Computed values

Crystal, Space group, Case, experiment, Theory, Remark, Result
ordered Cd0.5Zn0.5S0.875Se0.125, "P3m1, No. 156", -, -, DFT-PBEsol, -, electron effective mass 0.13 electron masses
Ga2B4As3Sb3, "P3m1, No. 156", (0001) in-plane biaxial strain of +1%, -, DFT-r2SCAN, -, computed band gap 0.29 eV
Na2BaSiS4, I-42m, -, -, vdW-DF-C09, -, electron effective mass 0.48 electron masses
TiSi2C3, "P3m1, No. 156", -, -, M06-2X, -, computed smallest direct gap 4.177 eV
ZnZrIrNi, "F-43m, No. 216", at the lattice parameters of MgZrIrNi, -, DFT-r2SCAN, -, density of states within about 0.2 eV of the Fermi level 0.609 states/eV per atom; mean Fermi velocity 4.148 10⁵ m/s
BaAg2GaS4, "I-42m, No. 121", -, -, MACE-MPA-0 (machine-learned potential), -, elastic constant C44 18.52 GPa; Poisson's ratio (Hill average) 0.316; longitudinal speed of sound in a polycrystal 3.932 km/s; transverse speed of sound in a polycrystal 2.039 km/s; elastic Debye temperature 236.9 K
BaAgZn2Ga, Imm2, at 1 GPa, -, DFT (LDA), -, density of states within about 0.2 eV of the Fermi level 0.492 states/eV per atom
ordered Sr0.25Ca0.75O, "Pm-3m, No. 221", (001) in-plane biaxial strain of +3%, -, DFT-r2SCAN, -, lowest optical phonon at the zone centre (negative if imaginary) 120.1 cm⁻¹; mean electronic relative permittivity 3.511; long-wavelength refractive index (mean over directions) 1.874; birefringence (extraordinary less ordinary index) 0.009
NbW3, "Immm, No. 71", -, -, DFT-r2SCAN, -, density of states within about 0.2 eV of the Fermi level 0.373 states/eV per atom; shear modulus (Hill average) 124.8 GPa; Young's modulus (Hill average) 326.2 GPa; energy relative to the Fm-3m structure 9.19 meV/atom; Poisson's ratio (Hill average) 0.307; longitudinal speed of sound in a polycrystal 5.236 km/s
Ga2Al3P2Bi3, R3m, -, -, DFT-r2SCAN, without LO-TO splitting, highest zone-center phonon 354 cm⁻¹
IGZO, "R3m, No. 160", (11-20) in-plane biaxial strain of -1%, "InGaZnO4 (amorphous): electron mobility = 2.5 cm²/(V s) (Hall mobility, low-quality film (low laser fluence), as deposited, 3-5e19 carriers per cm3)", PBEsol on HSE06 bands with spin–orbit coupling, -, "electron mobility at 300 K (mean over directions) 323.6 cm²/(V s); electron mobility at 300 K (in the strained plane, on average) 311.1 cm²/(V s); electron mobility at 300 K (normal to the strained plane) 348.5 cm²/(V s)"
Cs2LiAlCl6, Fm-3m, at 1.5 GPa, -, evGW0@r²SCAN, -, computed smallest direct gap 7.241 eV